With r2SCAN, we obtain for monoclinic Cu$_{4}$Pt$_{3}$Pd$_{2}$ (C2/m) a volume of 13.6 Å³ per atom.
Calculations on Nd4GaSbS9 (Aea2) with r2SCAN yield a hole mass (along b) of 4.1 m_e, a hole mass (along a) of 4.6 m_e and a hole mass (along c) of 15 m_e.